Computed values

MACE-MPA-0 (machine-learned potential) predicts that TiSn₂GeO₈ (P1̄, #2) has a mixing enthalpy with respect to C2/m Sn₃GeO₈ and C2/m Ti₃GeO₈ of 11.75 meV per atom.